Calculated properties

Bi1 Pd6 Ti1 (space group P4/mmm), neutral Ti vacancy, 32-atom cell, chemical potentials of the pure elements
functional: DFT-PBEsol
defect formation energy: 3.3 eV

Ge1 Mg2 O8 Si2 (space group C2/m), neutral O vacancy (site 2 of 4), cell size N<sub>atoms</sub> = 26
functional: PBEsol+D3
theoretical largest energy gap near the Fermi level: 3.473 eV
theoretical ε(lowest unoccupied) − ε(highest occupied): 3.473 eV

TaVPd6 (space group P4/mmm), Ti substituting for V, 1 in 4
functional: DFT-r2SCAN
density of states N(E) averaged over approximately E<sub>F</sub> ± 0.4 eV: 0.510 states/eV per atom
total spin magnetic moment of the cell: 7.977 Bohr magnetons
largest local magnetic moment (spin contribution): 2.251 Bohr magnetons

Cu1 Lu1 O2 (space group R-3m), (11-20) slab, 6.8 Å slab
functional: AM05
EA: 2.0 eV

pyrochlore In<sub>2</sub>Si<sub>2</sub>O<sub>7</sub>, H dopant on an O site (4-fold site), site fraction 1/28
functional: DFT-r2SCAN
unit-cell parameter a: 9.430 Å
mean distance between the dopant and its 4 nearest neighbours: 2.011 Å
atomic volume change ΔΩ/Ω<sub>0</sub>: -0.046 %

Pd6 Sn1 Sr2 (space group C2/m)
functional: DFT-HSE06
density of states N(E) averaged over approximately E<sub>F</sub> ± 0.4 eV: 0.252 states/eV per atom

F6 Ge1 Sr1 (space group Fm-3m), (110) slab, 14.9 Å slab
functional: DFT-HSE06
average nearest-neighbor distance: 1.868 Å
separation of the film's two opposite outermost atomic planes: 14.35 Å
min. internuclear distance: 1.734 Å

Ge2 S1 Sn1 Te2 (space group P3m1), Al dopant on a Ge site (next to 3 S and 3 Te), site fraction 1/8
functional: DFT-HSE06
remark: doubtful: it includes the strain energy of another functional's geometry
substitution energy: -0.3 eV

La1 S4 Tl5 (space group C2/m)
functional: OFR2
hole effective mass (harmonic mean over directions): 0.498 mₑ

La1 Pd2 Sc1 (space group P4/mmm)
functional: r2SCAN+SOC
density of states N(E) averaged over approximately E<sub>F</sub> ± 0.2 eV: 0.871 states/eV per atom
avg. Fermi velocity v<sub>F</sub>: 4.392 10⁵ m/s

W2Mo (space group I4/mmm), (100) surface, 11.0 Å film
functional: HSE03
workfunction: 4.0 eV

Al1 La14 Y1 (space group P4/mmm), neutral La vacancy (site 3 of 5), cell size N<sub>atoms</sub> = 32
functional: DFT-PBEsol
density of states N(E) averaged over approximately E<sub>F</sub> ± 0.4 eV: 1.500 states/eV per atom

PtNi3 (space group R-3m), (10-10) surface, 5.3 Å film
functional: DFT-HSE06
theoretical E<sub>g</sub>: 0.0 eV

cubic MoC (space group Fm-3m)
functional: MS-B86bl
density of states N(E) averaged over approximately E<sub>F</sub> ± 0.4 eV: 0.601 states/eV per atom

YZr2Pd9 (space group P4/mmm), neutral Pd vacancy (site 2 of 4), 24-atom cell
functional: vdW-DF-cx
density of states N(E) averaged over approximately E<sub>F</sub> ± 0.4 eV: 0.150 states/eV per atom

C1 N1 Ta1 W1 (space group P-6m2), neutral Ta vacancy, 32-atom cell, chemical potentials of the pure elements
functional: DFT-HSE06
remark: doubtful: it includes the strain energy of another functional's geometry
defect formation energy: 4.4 eV

C2 Sn2 Ta3 Ti1 (space group P3m1), neutral interstitial Ta, 32-atom cell, chemical potentials of the pure elements
functional: DFT-PBEsol
defect formation energy: 6.8 eV

O8 V2 Zn3 (space group Cmce), Pt dopant on a vanadium site, site fraction 1/4
functional: DFT-PBEsol
total spin magnetic moment of the cell: 1 Bohr magnetons
largest local magnetic moment (spin contribution): 0.308 Bohr magnetons

L10 FeNi (space group P4/mmm), (110) surface, 7.0 Å film
functional: DFT-r2SCAN
workfunction: 4.6 eV

K2 Pb1 Se1 Te1 (space group P2<sub>1</sub>/m)
functional: PET-OMAD-S (machine-learned potential)
B<sub>0</sub>: 13 GPa

Ga3 In1 Mg12 Zn2 (space group P-6)
functional: DFT (LDA)
volume: 19 Å³/atom

Au3 Ba2 Si1 (space group Pmm2), Zn dopant on an Au site (next to 2 Si), site fraction 1/12
functional: DFT (LDA)
density of states N(E) averaged over approximately E<sub>F</sub> ± 0.4 eV: 0.543 states/eV per atom

C1 Si6 Sn1 (space group Cm)
functional: DFT-HSE06
theoretical E<sub>g</sub>: 0.0 eV

Hf1 Pt4 Se10 (space group P-3m1), neutral interstitial H, cell size N<sub>atoms</sub> = 45
functional: HSE06+D3(BJ)
density of states N(E) averaged over approximately E<sub>F</sub> ± 0.4 eV: 0.109 states/eV per atom